crystal	symmetry	system	theory	remark	result
amorphous gallium-zinc oxide (5:1 Ga:Zn)	-	Ga atom (neighbours O at 1.84, 1.84 and 1.88 Å; H at 1.55 Å; nearest metal Zn at 3.01 Å; 1.55 Å from the defect) at an O vacancy with one H 3.9 Å away (charge -1; as H on metal; the missing O was bonded to 2 Ga and 2 Zn; the metals nearest to the vacant site are Ga at 1.4 Å, Ga at 1.7 Å, Ga at 2.1 Å, Ga at 3.0 Å and Ga at 3.6 Å)	HSE06 ΔSCF on r²SCAN geometries	not checked against measurements; a learned potential made the glass; metals trap two of the electrons; without the cell's charged background, about 0.2 eV higher per unit of positive charge	core-level Ga 2p binding-energy shift (relative to its element's mean in the defect-free film) -0.34 eV
beta-Ga2O3	C2/m	Ag on Ga's site, charge +2, on the Ga site with 6 O at 1.94 to 2.07 Å, atom: Ga with 4 O at 1.83 to 1.89 Å, 3.4 Å from the defect	r²SCAN ΔSCF	such values missed their lab check, which had only other elements; less sure, as charge may have moved towards the hole	core-level Ga 2p binding-energy shift (relative to the same site in the perfect crystal) 0.68 eV; core-level Ga 2p binding-energy shift (relative to the mean over Ga's sites in the perfect crystal) 0.72 eV; final-state (screening) part of the Ga 2p shift (relative to the same site in the perfect crystal) -0.14 eV